Computed values

the reaction BHF* → BF* + H* on Rh(211); r2SCAN+rVV10//rev-vdW-DF2 (remark: the same calculation in rev-vdW-DF2 missed its lab check; the saddle is mainly another motion than the bond's breaking; the slab's lower magnetic state isn't used); barrier height from the adsorbed reactant to the transition state 0.03 eV
CHCHCHCHC* → CHCHCHC* + CH* on Ru(0001); optB88-vdW//rev-vdW-DF2 (remark: the same calculation in rev-vdW-DF2 missed its lab check); barrier height from the adsorbed reactant to the transition state 1.13 eV
dissociation of adsorbed CH<sub>2</sub>CH into adsorbed C<sub>2</sub>H<sub>2</sub> and H on Mo(321); r2SCAN+rVV10//rev-vdW-DF2 (remark: the same calculation in rev-vdW-DF2 missed its lab check); barrier height from the adsorbed reactant to the transition state 0.27 eV
reaction Mo(C6H6)* → Mo(cyclo[CCHCHCHCHCH])* + H* on Si-terminated tetragonal MoSi2(112); RPBE//rev-vdW-DF2; barrier height from the adsorbed reactant to the transition state 1.96 eV
Ta(NH<sub>2</sub>)I* + HI* formation from Ta(NH<sub>2</sub>)(HI)I* on the (10-11) plane of ε-TaN with a terminating N layer; optB88-vdW//rev-vdW-DF2 (remark: the same calculation in rev-vdW-DF2 missed its lab check; only an estimate, as no saddle converged); barrier height from the adsorbed reactant to the transition state 0.28 eV
SiHF<sub>2</sub>* dissociation to SiF<sub>2</sub>* + H* over the Ru/Si-terminated CsCl-type RuSi(110) slab; r2SCAN+rVV10//rev-vdW-DF2 (remark: the same calculation in rev-vdW-DF2 missed its lab check); barrier height from the adsorbed reactant to the transition state 0.59 eV
dissociation of adsorbed WF<sub>5</sub> into adsorbed WF<sub>4</sub> and F on W(110); RPBE//rev-vdW-DF2 (remark: the saddle is mainly another motion than the bond's breaking); barrier height from the adsorbed reactant to the transition state 0.35 eV
reaction Si2Cl6* → 2 SiCl3* on Ni/Si-terminated NiSi(111) precovered with 2.6 Si per nm², 1.16 nm² surface supercell; optB88-vdW//rev-vdW-DF2 (remark: the same calculation in rev-vdW-DF2 missed its lab check on clean surfaces' barriers; only an estimate, as no saddle converged); barrier height from the adsorbed reactant to the transition state 1.15 eV; transition-state energy referenced to the vapour-phase reactant 0.44 eV
the reaction CHOH* → COH* + H* on Si-terminated C54-TiSi2(111); optB88-vdW//rev-vdW-DF2 (remark: the same calculation in rev-vdW-DF2 missed its lab check); barrier height from the adsorbed reactant to the transition state 0.76 eV
Mo(NH<sub>2</sub>)Cl<sub>3</sub>*-to-Mo(HCl)(NH)Cl<sub>2</sub>* conversion on Mo/N-terminated beta-Mo<sub>2</sub>N(001); r2SCAN+rVV10//rev-vdW-DF2 (remark: the same calculation in rev-vdW-DF2 missed its lab check; may include the slab's own magnetism); barrier height from the adsorbed reactant to the transition state 3.06 eV
CH<sub>3</sub>N(CH<sub>3</sub>)CH<sub>2</sub>CHNCH<sub>3</sub>_ads → CH<sub>3</sub>N(CH<sub>3</sub>)CH<sub>2</sub>CNCH<sub>3</sub>_ads + H_ads on silicon-terminated CoSi<sub>2</sub>(111); r2SCAN+rVV10//rev-vdW-DF2 (remark: the same calculation in rev-vdW-DF2 missed its lab check); barrier height from the adsorbed reactant to the transition state 0.39 eV; transition-state energy referenced to the vapour-phase reactant -2.07 eV
reaction Al(iPr-amd)I* → Al(iPr-amd)* + I* on Al-terminated θ-CuAl2(001), iPr-amd: N,N'-diisopropylacetamidinate; r2SCAN+rVV10//rev-vdW-DF2 (remark: the same calculation in rev-vdW-DF2 missed its lab check); barrier height from the adsorbed reactant to the transition state 0.26 eV
dissociation of adsorbed C<sub>2</sub>H<sub>6</sub> into adsorbed C<sub>2</sub>H<sub>5</sub> and H on the Al/Ni-terminated NiAl(110) surface; optB88-vdW//rev-vdW-DF2 (remark: the same calculation in rev-vdW-DF2 missed its lab check); barrier height from the adsorbed reactant to the transition state 1.42 eV; transition-state energy referenced to the vapour-phase reactant 1.17 eV
SiHI_ads → SiI_ads + H_ads on silicon-terminated Mo<sub>5</sub>Si<sub>3</sub>(110); rev-vdW-DF2 (remark: this method missed its lab check); barrier height from the adsorbed reactant to the transition state 0.56 eV
the reaction CH2C* → CHC* + H* on Al/Co-terminated CoAl(110); rev-vdW-DF2 (remark: this method missed its lab check); barrier height from the adsorbed reactant to the transition state 0.90 eV
the reaction cyclo[C(CH2CH3)(SiH2)CHCHCHCH]* → cyclo[C(CH2CH3)(SiH)CHCHCHCH]* + H* on Si-terminated IrSi(011) (axes b < a < c); r2SCAN+rVV10//rev-vdW-DF2 (remark: the same calculation in rev-vdW-DF2 missed its lab check; the saddle has no imaginary mode on a rigid slab); barrier height from the adsorbed reactant to the transition state 0.28 eV